| Compound | Functional | Remark | Cross-layer diffusion barrier starting at the landing site [eV] |
|---|---|---|---|
| isolated Cu atom on a suspended pristine 1H-NbS2 monolayer | r2SCAN+rVV10 on rev-vdW-DF2 geometries | not checked against measurements; noisy, as this method makes the sheet falsely magnetic | 3.12 |